{"compound": "monoclinic hafnia", "space_group": "P2₁/c, no. 14", "system": "Fᵢ-Hᵢ associate, charge +1, C1 symmetry, local vibrational mode: the 2nd highest of 3, a bend or wag of H across its bond to O", "method": "PBEsol at r2SCAN's lattice", "harmonic wavenumber [1/cm]": 895}